{"formula": "[TiOCl2(H2O)3]/[TiCl2(OH)2(H2O)2]⁻ redox pair in water", "xc": "r²SCAN-D4/SMD//B3LYP-D4 with 12 explicit outer waters", "remark": "the method's mean absolute error on like measurements is 0.30 V", "standard reduction potential vs. SHE [V]": -0.80}
{"formula": "aqueous [WO2F4]²⁻/³⁻ couple", "xc": "ωB97M-V/SMD//B3LYP-D4 with 12 explicit outer waters", "remark": "the method's mean absolute error on like measurements is 0.19 V", "standard reduction potential vs. SHE [V]": -1.23}